Experiment gives Li3N (P6/mmm) a formation enthalpy of -164.4 kJ/mol, or -0.426 eV/atom (298 K).
Task: estimate the LDA result for Li$_{3}$N (trilithium nitride) in Pm$\bar{3}$m.
Answer: formation energy from the elements -0.5 eV atom⁻¹

Q: What does PBEsol give for Na$_{2}$BaS$_{2}$ in P$\bar{3}$m1?
A: The formation energy from the elements is -1.5 eV atom⁻¹.

Q: What does EV93 give for NiZrF$_{6}$ in R$\bar{3}$m (in the PdZrF$_{6}$ lattice)?
A: The magnetic moment per atom is 0.2 μB per atom.

Q: What does HSEsol give for CaNi$_{3}$B in P4mm?
A: The electronic DOS in a window of about ±0.2 eV centered on the Fermi energy is 0.397 states/eV per atom.

Q: What does PBEsol give for La3SbBiAs in C2/c (at 1 GPa)?
A: The softest optical mode frequency at q = 0 (negative if unstable) is 62.61 1/cm.

Q: What does HSE06 give for TiWC in P31m?
A: The formation energy from the elements is -0.6 eV atom⁻¹.

Task: estimate the vdW-DF2 result for Nb$_{2}$Mo$_{2}$CN$_{2}$ in Imm2.
Answer: electronic DOS in a window of about ±0.2 eV centered on the Fermi energy 0.505 states/eV per atom

Task: estimate the HSE03+SOC result for ordered Sr$_{0.5}$Ca$_{0.5}$HfO$_{3}$ in Imm2 (remark: without LO-TO splitting).
Answer: highest-frequency Γ mode without LO–TO splitting 818 1/cm